Computed values

interstitial H near the interfaces of the HfO₂/SiO₂/Si(110) structure (6.5 Å into Si, measured from interface 1, the upper (110) Si face in contact with SiO₂, 2 Si bonds (q = +1), 1 Si bonds (q = -1)) was studied in hybrid DFT (HSE06) (remark: one site in one model; this method missed its lab check), where its trap energy E_T − E_V for the +1/-1 transition, referenced to the Si valence band equals 0.78 eV, its thermodynamic transition level (+1/-1), energy below the conduction band minimum of Si equals 0.34 eV, its E_t − E_v (+1/-1), a-SiO₂ equals 4.34 eV, its trap depth below the conduction band of amorphous SiO₂, +1/-1 transition equals 3.13 eV, its E_t − E_v (+1/-1), a-HfO₂ equals 3.66 eV and its trap depth below the conduction band of amorphous HfO₂, +1/-1 transition equals 1.90 eV.